Computed values

| crystal | method | theoretical E_gap [eV] | observed |
|---|---|---|---|
| tetragonal AgInS₂ | evGW0@r²SCAN | 1.48 | band gap 1.9 eV (chalcopyrite, 298 K, low-temperature form) |